- TlH5P2O8 [C2/c]: r2SCAN shifted to the HSE06 gap refractive index n (λ → ∞) 1.61, ion-clamped dielectric constant 2.60, RI at 589 nm 1.63, Δn(λ → ∞) 0.047, refractive-index anisotropy at 589 nm 0.047, Abbe number (νd) 55